DFT results

compound	case	functional	remark	¹⁷O quadrupole coupling constant (C_Q) [MHz]	quadrupolar asymmetry parameter ηQ
InGaZnO4 (amorphous, quench rate = 3 K/ps)	O atom (bonded to 1 In, 1 Ga and 1 Zn; 2.66 Å from the defect) at an O vacancy holding one H (charge -1; as H on metal; the missing O was bonded to 2 Ga and 1 Zn; nearest metals Zn at 1.4 Å, Ga at 1.4 Å, Ga at 2.0 Å, Zn at 3.4 Å and Zn at 3.7 Å)	r2SCAN	such values missed their lab check; a learned potential made the glass; it may ionize in a larger cell; metals trap two of the electrons, and in HSE06 such forms are almost never as stable as charge +1	5.32	0.78